{"compound": "Ca5Mg", "space_group": "P-6m2", "method": "r2SCAN", "volume [Å³/atom]": 40.1}